Within DFT-r2SCAN, Mg2IrAu (space group P4/mmm) is found to have an Ir quadrupolar coupling constant C<sub>Q</sub> (absolute value) of 74.4 MHz, a frequency of the uppermost Ir NQR line of 37.2 MHz, a main component V<sub>zz</sub> of the EFG tensor at Au of -24.4 ×10²¹ V/m², a η<sub>Q</sub>(Au) of 0.00, an Au quadrupolar coupling constant C<sub>Q</sub> (absolute value) of 323 MHz and a frequency of the uppermost Au NQR line of 162 MHz.
Within DFT-r2SCAN, Pt3 Ru1 Sc2 Si4 (space group P-4m2) is found to have a Ru quadrupolar coupling constant C<sub>Q</sub> (absolute value) of 8.94 MHz and a frequency of the uppermost Ru NQR line of 2.68 MHz.
B2 C1 Ir2 Np1 (space group I4/mmm) was studied in DFT-r2SCAN, where its B quadrupolar coupling constant C<sub>Q</sub> (absolute value) equals 1.14 MHz, its frequency of the uppermost B NQR line equals 0.569 MHz and its main component V<sub>zz</sub> of the EFG tensor at C equals -2.53 ×10²¹ V/m².
Au2 Ba2 Bi1 (space group Immm) was studied in r2SCAN+rVV10, where its Au quadrupolar coupling constant C<sub>Q</sub> (absolute value) equals 492 MHz and its frequency of the uppermost Au NQR line equals 251 MHz.
Within DFT-r2SCAN, Au1 La1 Zn1 (space group P6<sub>3</sub>/mmc) is found to have an Au quadrupolar coupling constant C<sub>Q</sub> (absolute value) of 533 MHz and a frequency of the uppermost Au NQR line of 266 MHz.
In7 Ir2 Zr1 (space group I4/mmm) was studied in DFT-r2SCAN, where its Ir quadrupolar coupling constant C<sub>Q</sub> (absolute value) equals 95.6 MHz and its frequency of the uppermost Ir NQR line equals 47.8 MHz.
Within r2SCAN+rVV10, Cs2HgSe2 (space group Pbam) is found to have a Hg quadrupolar coupling constant C<sub>Q</sub> (absolute value) of 677 MHz and a frequency of the uppermost Hg NQR line of 339 MHz.
Within DFT-r2SCAN, Au1 Co1 Ga4 Sc2 (space group Amm2) is found to have an Au quadrupolar coupling constant C<sub>Q</sub> (absolute value) of 209 MHz and a frequency of the uppermost Au NQR line of 108 MHz.